Simulation summary

Ru(C6H6)(chd) adsorbed on Ru(10-15) precovered with 1.2 chd per nm², 1.69 nm² cell, chd: 1,3-cyclohexadiene by RPBE//rev-vdW-DF2 (remark: the same calculation in rev-vdW-DF2 missed its lab check on clean surfaces; an adsorbate's ring lies on the surface, and has nearly left its metal; an adsorbed state may be short-lived) => change in adsorption energy relative to the clean surface (positive = weaker binding) 0.81 eV
Mo(N(CH3)2)4 coadsorbed with 14.3 Zn per nm² on Mo(110), surface cell area 1.75 nm² by optB88-vdW//rev-vdW-DF2 (remark: the same calculation in rev-vdW-DF2 missed its lab check on clean surfaces; an adsorbed state may be short-lived; it binds differently on the clean surface) => change in adsorption energy relative to the clean surface (positive = weaker binding) 2.84 eV
adsorbed O2 on Rh(111) bearing 1.3 preadsorbed 1,1,1,5,5,5-hexafluoroacetylacetonate (hfac) groups per nm², 1.57 nm² cell, hfac: hexafluoroacetylacetonate by r²SCAN+rVV10//rev-vdW-DF2 (remark: the same calculation in rev-vdW-DF2 missed its lab check on clean surfaces; an adsorbed state may be short-lived; the slab's lower magnetic state isn't used; the clean surface's cell may differ in width) => change in adsorption energy relative to the clean surface (positive = weaker binding) -0.01 eV